Calculated properties

Task: estimate the r2SCAN+rVV10 result for tetragonal Cu2CrS4 (I-42m, No. 121) (at a pressure of 4 GPa).
Answer: lowest zone-center optical phonon frequency (negative if imaginary) 100.2 cm^-1

Q: What does PBEsol give for rhombohedral ZrSi3Ge4 (R3m, No. 160)?
A: The E_form is 0.15 eV atom⁻¹.

Q: What does LDA give for GaAlN2 (R-3m)?
A: The mean atomic volume is 8.7 Å³/atom.

Q: What does LDA give for tetragonal In2GaAl3As6 (P-4m2, No. 115)?
A: The E_form is -0.36 eV atom⁻¹.

Task: estimate the PBEsol result for monoclinic VMn2 (C2/m, No. 12).
Answer: mean atomic volume 11.1 Å³/atom

Task: estimate the PBEsol result for monoclinic LuInTa2O8 (Cm, No. 8).
Answer: reciprocal of the direction-averaged inverse hole effective mass 4.387 m_0, Hill-averaged shear modulus GH 45.54 GPa, Hill-averaged Young's modulus 125.2 GPa, νH 0.374 and longitudinal sound velocity vl (polycrystalline) 5.505 km/s

Task: estimate the HSE06 result for orthorhombic Ba2HfOS3 (Immm, No. 71).
Answer: calculated direct gap Eg,dir 2.619 eV

Q: What does PBEsol give for rhombohedral CoIrF6 (R-3, No. 148) (at a pressure of 3 GPa) (remark: without LO-TO splitting)?
A: The highest phonon wavenumber at q = 0 (without LO–TO splitting) is 568 cm^-1.

Q: What does bond-order (force field) give for wurtzite zinc telluride (P6_3mc, No. 186) ((11-20) plane strained biaxially by +3%, remaining dimensions unchanged)?
A: The lowest zone-center optical phonon frequency (negative if imaginary) is 51.49 cm^-1.

Q: What does EAM (force field) give for tetragonal Mg2TaCu (I4/mmm, No. 139) (remark: without LO-TO splitting)?
A: The highest phonon wavenumber at q = 0 (without LO–TO splitting) is 326 cm^-1.

Task: estimate the r2SCAN result for MgAg2SiS4 (P-42m).
Answer: reciprocal of the direction-averaged inverse hole effective mass 1.130 m_0, Hill-averaged shear modulus GH 18.75 GPa, Hill-averaged Young's modulus 51.24 GPa, elastic constant C11 80.57 GPa and elastic constant C12 57.22 GPa

In the lab, ZnO (phase not stated) shows a band gap of 3.35 eV (bulk, listed as optical band gap).
Q: What does N12-SX give for hexagonal zinc(II) oxide (P6_3mc, No. 186)?
A: The calculated energy gap is 2.55 eV.